Calculated properties

[DFT-r2SCAN] AgNi4Zn5 (P4/mmm, no. 123), under uniaxial strain of +1.5% in the [110] direction: electronic density of states near the Fermi level (within about 0.2 eV) = 0.359 states/eV per atom, E_strained − E_unstrained = 0.804 meV atom⁻¹, σ (uniaxial, tension positive) = 2.014 GPa
[PET-MAD-S 1.6 (machine-learned potential)] HgPb2STe2 (P3m1, no. 156): formation energy per atom = -0.31 eV/atom